DFT results

HSE06 run on CaNi4Sb2(100) surface (P42/mnm), film 11.3 angstroms in thickness finished: E_vac − EF = 4.0 eV